formula  symmetry  system  theory  largest long-lived d-shell local moment in the paramagnetic state [μ_B]  maximum short-time (τ = 0) d-shell moment [μ_B]  quasiparticle mass enhancement factor m*/mb
HfNbO4  #119  at a pressure of 16 GPa  PBEsol+DMFT  0.379  1.480  1.375
ZrV4W  F-43m  -  PBEsol+DMFT  0.228  1.884  1.198